crystal & symmetry & system & theory & 50% thermal conductivity accumulation frequency at 100 nm grain size [cm^-1] & 90% thermal conductivity accumulation frequency at 100 nm grain size [cm^-1] \\
\hline
K2LaBiTe4 & P2/m & at 300 K & r²SCAN+rVV10 & 40 & 98 \\